Formula & Space group & System & Theory & Remark & Surface energy [J/m²] \\
\hline
PuNi3-type Ni3Y (10-11) surface & - & - & DFT (r2SCAN) & - & 1.85 \\
rhombohedral CuRb3Te2 (21-31) surface & #167 & - & r2SCAN+rVV10 & - & 0.30 \\
rhombohedral KZn2BO3F2 (0001) surface & #155 & - & DFT (r2SCAN) & - & 0.17 \\
orthorhombic NbSc3P2 (0 1 1) surface & #26 & - & DFT (r2SCAN) & - & 1.45 \\
cubic ordered Ga0.25Al0.75P (3 3 1) surface & #215 & - & DFT (r2SCAN) & may be polar & 1.28 \\
orthorhombic Y5AsS4 (0 1 0) surface & #71 & - & DFT (r2SCAN) & - & 0.71 \\
wurtzite gallium antimonide (10-10) surface & #186 & - & DFT (r2SCAN) & - & 0.47 \\
orthorhombic Nb3MgN4 (0 1 0) surface & #65 & - & DFT (r2SCAN) & - & 1.35 \\
orthorhombic AlTb3S6 (2 2 1) surface & #36 & - & r2SCAN+rVV10 & - & 0.78 \\
rhombohedral Co2Fe7Lu3 (10-14) surface & #166 & - & DFT (r2SCAN) & - & 2.09 \\
VW2B4 & Immm & (112) surface & DFT (r2SCAN) & - & 2.29 \\
orthorhombic NbTiBiO6 (0 1 0) surface & #33 & - & DFT (r2SCAN) & - & 0.77 \\